First-principles data

According to r²SCAN+rVV10, the clean p(2×2)-reconstructed Ge(100) surface with asymmetric (buckled) dimers after uptake of 6.3 N atoms/nm² (1.28 nm² cell) (remark: a rebuilt layer, which a real surface needn't reach) has an initial mean Bader charge of surface Ge later bonded to 1 added N of -0.02 e, a ⟨q_Bader⟩ after modification, surface Ge coordinated by 1 added N of 0.53 e, an initial mean bond distance to back-bonded Ge neighbours, intact bonds, for surface Ge that takes up 1 added N of 2.477 Å and a mean bond distance from surface Ge carrying 1 added N to its back-bonded Ge neighbours, intact bonds, after modification of 2.480 Å.